{"compound": "Y3C12P2", "space_group": "P-3m1", "method": "rev-vdW-DF2", "formation energy per atom [eV atom⁻¹]": -0.44}